LuScSi in No. 139, elements: metals by DFT-r2SCAN => lowest energy change on exchanging the positions of two dissimilar atoms 0.46 eV
(1 0 1̄)-oriented CdCu₂Se₃SnTe surface in No. 8 by r²SCAN+rVV10 => specific surface energy 0.5 J m-2